Computed values

AlAsO4 (P2/c, no. 13) | HSE | formation energy per atom: -2.02 eV/atom; vs experiment: AlAsO4 (P3121): formation enthalpy = -1431.1 kJ/mol (298.15 K)